Computed values

With rev-vdW-DF2, we obtain for Ag adatom on free-standing 1L 1H-TaS2 with one top-face S atom exchanged for O (activated state for permeation through the membrane) a height above the sheet's mid-plane of -0.06 Å, a Bader charge of Ag of 0.24 e, a Hirshfeld moment of Ag of 0.00 μB, a net spin moment of 0 μB, a shortest Ag-S distance of 2.43 Å and a shortest Ag-Ta distance of 2.73 Å.
Calculations on one Fe atom on free-standing monolayer 1T-PtS2 with one S vacancy in the upper face (where it lands from above) with r2SCAN+rVV10 (remark: this method missed its lab check) yield a height above the sheet's mid-plane of 1.25 Å.